{"compound": "second intermediate in the aqueous cleavage of the Si-N bond of Si(OSiH3)2(NH2)-NHSiH3 (a cluster model of silicon oxynitride) by F⁻ with NH4⁺", "system": "3 further explicit waters, etchant at 1 mol/L, its parts already together, associative path; at this point: adduct", "method": "B3LYP-D4/C-PCM", "Si–N distance to the leaving group [Å]": 1.722, "silicon–fluorine distance in the new bond [Å]": 1.667, "bond angle between the newly attached and departing groups [deg]": 122}
{"compound": "the seventh intermediate in the aqueous cleavage of the Si-N bond of SiF2-NH in the ring SiF2NH(SiH2NH)2 (a cluster model of silicon nitride) by water (helped by H3PO4)", "system": "3 further explicit waters, etchant at 1 mol/L, associative path; at this point: adduct", "method": "B3LYP-D4/C-PCM", "Si–N distance to the leaving group [Å]": 1.867, "silicon–oxygen distance in the new bond [Å]": 1.659, "bond angle between the newly attached and departing groups [deg]": 117}
{"compound": "first intermediate in the aqueous cleavage of the Si-N bond of Si(NH2)(OH)2-NHSiH3 (a cluster model of silicon nitride) by HO2⁻ (keeping its O-O bond)", "system": "3 further explicit waters, etchant at 1 mol/L, associative path; at this point: adduct", "method": "B3LYP-D4/C-PCM", "Si–N distance to the leaving group [Å]": 1.745}
{"compound": "the first transition state in the aqueous cleavage of the Si-N bond of Si(CH2SiH3)(OH)2-NHSiH3 (a cluster model of SiCN) by two HF", "system": "3 further explicit waters, etchant at 1 mol/L, its parts already together, associative path; at this point: Si-F forms", "method": "B3LYP-D4/C-PCM", "Si–N distance to the leaving group [Å]": 1.860, "imaginary frequency (absolute value) [cm⁻¹]": 94, "silicon–fluorine separation along the forming bond [Å]": 2.493, "∠(forming bond, bond to LG) [deg]": 169}
{"compound": "second transition state in the aqueous cleavage of the Si-N bond of SiF3-NHSiH3 (a cluster model of silicon nitride) by water", "system": "4 further explicit waters, in pure water, associative path; at this point: H transfer", "method": "B3LYP-D4/C-PCM", "Si–N distance to the leaving group [Å]": 1.729, "imaginary frequency (absolute value) [cm⁻¹]": 492}
{"compound": "TS-4 in the H3PO4-assisted hydrolysis of silicon nitride in water, modelled as Si-N bond cleavage in the SiF3-NHSi(NH2)3 cluster", "system": "3 further explicit waters, etchant at 1 mol/L, associative path; at this point: Si-N breaks", "method": "B3LYP-D4/C-PCM", "Si–N distance to the leaving group [Å]": 2.353, "imaginary frequency (absolute value) [cm⁻¹]": 125}
{"compound": "fourth transition state in the aqueous cleavage of the Si-N bond of Si(NH2)2(OH)-N(SiH3)2 (a cluster model of silicon nitride) by HF with H3PO4", "system": "3 further explicit waters, etchant at 1 mol/L, its parts already together, associative path; at this point: Si-O breaks", "method": "B3LYP-D4/C-PCM", "Si–N distance to the leaving group [Å]": 1.731, "imaginary frequency (absolute value) [cm⁻¹]": 40}
{"compound": "the gas-phase protolysis SiF4 + (CH3)2NNH2 → SiF3NHN(CH3)2 + HF", "method": "ωB97X-D3(BJ)", "d(Si–N) of the new bond in the first product [Å]": 1.67, "Mayer bond order (MBO) of the newly formed Si–N bond in the first product": 1.27, "Hirshfeld charge of Si in the first product [e]": 0.60, "d(H–F) of the new bond in the second product [Å]": 0.93, "H-F Mayer BO (bond formed, product 2)": 0.97}